| Compound | Symmetry | System | Method | DOS within ~0.4 eV of E$_{F}$ [states/eV per atom] |
|---|---|---|---|---|
| monoclinic Nb$_{6}$Si$_{5}$ | C2/c | Ta substituting for Nb (8-fold site), sublattice concentration 1/24 | r2SCAN+SOC | 0.492 |
| monoclinic ZnIr$_{6}$Ti$_{5}$ | C2/m | neutral antisite Zn on the Ir sublattice (next to 4 Ir, 6 Ti and 2 Zn), simulation box of 24 atoms | r2SCAN | 0.643 |